crystal & space group & system & method & result \\
\hline
LaCoH₆ & R3̄m & - & hybrid DFT (HSE06) & calculated band gap 3.14 eV \\
RhPt2Zn & Cmmm & -4.5% biaxial strain in the (001) plane, other dimensions held & hybrid DFT (HSE06) & density of states N(E) averaged over approximately EF ± 0.2 eV 0.512 states/eV per atom; average Fermi velocity 6.615 10⁵ m/s; strain energy per atom 112.5 meV/atom; mean in-plane stress σ∥ (positive = tensile) -32.30 GPa \\
hcp In & - & - & DFT (r2SCAN) & basal-plane ρλ 8.014 10⁻¹⁶ Ω m²; ρλ along the c-axis 6.396 10⁻¹⁶ Ω m² \\
In₂Al₂P₃As & R3m & (0001) in-plane biaxial strain of +3%, no out-of-plane cell relaxation & hybrid DFT (HSE06) & lowest optical-branch frequency at the BZ center (negative for an imaginary mode) 46.81 cm-1 \\
AgIn2SbS2 & I-4m2 & - & PET-MAD-S 1.6 (machine-learned potential) & lowest optical-branch frequency at the BZ center (negative for an imaginary mode) 33.00 cm-1 \\
ZrCuGa & F4̄3m & - & DFT-PBEsol & density of states N(E) averaged over approximately EF ± 0.2 eV 0.073 states/eV per atom; G_VRH 64.94 GPa; E_Hill 166.1 GPa; elastic constant C11 213.8 GPa; elastic constant C12 80.70 GPa; elastic constant C44 63.88 GPa \\
IrRhZnGa & F4̄3m & - & hybrid DFT (HSE06) & density of states N(E) averaged over approximately EF ± 0.2 eV 0.192 states/eV per atom; average Fermi velocity 11.68 10⁵ m/s \\
MgPtIn & I4mm & - & DFT (r2SCAN) & density of states N(E) averaged over approximately EF ± 0.2 eV 0.276 states/eV per atom; average Fermi velocity 9.285 10⁵ m/s; directionally averaged bare plasma frequency 6.121 eV; in-plane Drude plasma frequency 6.402 eV; bare c-axis plasma frequency ωp,c 5.516 eV; ρ × λ (directional average) 12.96 10⁻¹⁶ Ω m² \\